At the vdW-DF3-opt2 level, iodine incorporated on the selenium sublattice (ISe) (site 3 of 5) in monoclinic ordered GeS$_{0.125}$Se$_{0.875}$ (space group Pm, no. 6) (substituted fraction x = 1/14) shows a substitution energy of 0.67 eV.